First-principles data

An isolated [100] wire in vacuum, 0.79 nm in diameter, of Nb (#229) (9 atoms per repeat) was studied in PBEsol on rescaled r2SCAN geometries (remark: functionals differ widely on its moments), where its largest atomic magnetic moment equals 0.09 μB, its lowest atomic magnetic moment (negative if opposed to the largest) equals 0.03 μB and its net sum of the atomic magnetic moments (per 9-atom cell) equals 0.59 μB.
Within DFT-r2SCAN, a freestanding 0.68 nm (110) film of Ir (#225) (5 atomic layers, with 9.5 Cl atoms/nm² adsorbed in an ordered layer on the top face) (remark: magnetic here, unlike the bulk, perhaps spuriously; functionals differ widely on its moments) is found to have a largest atomic magnetic moment of 0.60 μB, a lowest atomic magnetic moment (negative if opposed to the largest) of 0.00 μB and a net sum of the atomic magnetic moments (per 6-atom cell) of 1.18 μB.
Within r2SCAN on rescaled PBEsol geometries, a freestanding 0.71 nm (100) film of CoAl intermetallic (#221) (5 atomic layers, both faces Al-terminated) is found to have a largest atomic magnetic moment of 0.71 μB, a lowest atomic magnetic moment (negative if opposed to the largest) of -0.01 μB and a net sum of the atomic magnetic moments (per 5-atom cell) of 1.41 μB.
Within RPBE on rescaled PBEsol geometries, a freestanding 0.43 nm (10-10) film of Co (#194) (4 atomic layers, both faces Co-terminated and cut 0.71 Å above the next layer) is found to have a largest atomic magnetic moment of 1.85 μB, a lowest atomic magnetic moment (negative if opposed to the largest) of 1.74 μB and a net sum of the atomic magnetic moments (per 4-atom cell) of 7.18 μB.
An isolated [111] wire in vacuum, 0.79 nm in diameter, of titanium nitride (TiN) (#225) (38 atoms per repeat, as Ti19N19) was studied in PBEsol on rescaled r2SCAN geometries, where its largest atomic magnetic moment equals 0.34 μB, its lowest atomic magnetic moment (negative if opposed to the largest) equals -0.01 μB and its net sum of the atomic magnetic moments (per 38-atom cell) equals 3.96 μB.
Cleavage fracture on (100) planes in Ru (#225) (cut between atomic planes 1.89 Å apart) was studied in DFT-r2SCAN (remark: r2SCAN probably overstates the clean faces' magnetism), where its largest atomic magnetic moment (at a rigid opening of 1.9 Å) equals 0.70 μB, its largest atomic magnetic moment (at a rigid opening of 2.6 Å) equals 0.84 μB, its largest atomic magnetic moment (at a rigid opening of 3.6 Å) equals 0.90 μB and its largest atomic magnetic moment (rigidly separated, far apart) equals 0.91 μB.
A freestanding 1.1 nm (100) film of cobalt silicide (CoSi) (#198) (20 atomic layers, both faces Co/Si-terminated and cut 1.32 Å above the next Co/Si layer) was studied in DFT-r2SCAN (remark: magnetic here, unlike the bulk, perhaps spuriously; functionals differ widely on its moments), where its largest atomic magnetic moment equals 1.33 μB, its lowest atomic magnetic moment (negative if opposed to the largest) equals -1.19 μB and its net sum of the atomic magnetic moments (per 20-atom cell) equals 0.65 μB.
An isolated [0001] wire in vacuum, 0.96 nm in diameter, of molybdenum phosphide (MoP) (#187) (16 atoms per repeat, as Mo8P8) was studied in DFT-r2SCAN (remark: magnetic here, unlike the bulk, perhaps spuriously; functionals differ widely on its moments), where its largest atomic magnetic moment equals 1.30 μB, its lowest atomic magnetic moment (negative if opposed to the largest) equals -1.07 μB and its net sum of the atomic magnetic moments (per 16-atom cell) equals 0.70 μB.
A freestanding 1.9 nm (110) film of RuAl intermetallic (#221) (9 atomic layers, with 7.9 O atoms/nm² adsorbed in an ordered layer on the top face) was studied in RPBE on rescaled r2SCAN geometries (remark: functionals differ widely on its moments), where its largest atomic magnetic moment equals 0.00 μB.
A free-standing 0.44 nm diameter [100] nanowire of Pt (Fm-3m) (4 atoms per repeat) was studied in RPBE on rescaled PBEsol geometries, where its largest atomic magnetic moment equals 0.42 μB and its net sum of the atomic magnetic moments (per 4-atom cell) equals 1.68 μB.
An isolated [0001] wire in vacuum, 1.33 nm in diameter, of tungsten carbide (WC) (#187) (38 atoms per repeat, as W19C19) was studied in PBEsol on rescaled r2SCAN geometries (remark: partly reconstructed from the ideal cut; functionals differ widely on its moments), where its largest atomic magnetic moment equals 0.00 μB.
Within PBEsol on rescaled r2SCAN geometries, a freestanding 1.78 nm (11-20) film of Os (#194) (13 atomic layers) (remark: the relaxation wasn't fully converged; functionals differ widely on its moments) is found to have a largest atomic magnetic moment of 0.00 μB.
Within PBEsol on rescaled r2SCAN geometries, a free-standing 1.53 nm diameter [110] nanowire of IrAl (Pm-3m) (58 atoms per repeat, as Al29Ir29) (remark: functionals differ widely on its moments; its moments gain little, and may vanish with more k-points) is found to have a largest atomic magnetic moment of 0.00 μB.